HSE06+rVV10 on r2SCAN+rVV10 geometries predicts that one tungsten atom on an unsupported 1T-phase TiS2 monolayer with one sulfur vacancy on the upper side (remark: not checked against measurements; a lower path may be missing; assumes that the spin changes freely; at its deepest site the atom has taken the place of one Ti, which it pushed off) has a barrier to pass through the sheet from its deepest site of 2.12 eV.

rev-vdW-DF2 on r2SCAN+rVV10 geometries predicts that one Hf atom on a free-standing 1H-MoSe2 monolayer with an Se tetravacancy, two adjacent sites vacant in both the top and bottom faces (remark: not checked against measurements; leaving the opening costs more; at its deepest site the atom has taken the place of one Mo, which it pushed off) has a barrier to pass through the sheet from its deepest site of 1.20 eV.

HSE06+rVV10 on r2SCAN+rVV10 geometries gives lone V atom on a free-standing 1H-MoS2 sheet, one layer thick, with Re substituting for one Mo (remark: not checked against measurements; assumes that the spin changes freely; a lower state that displaces an atom of the sheet isn't counted) a barrier to pass through the sheet from its deepest site of 1.43 eV.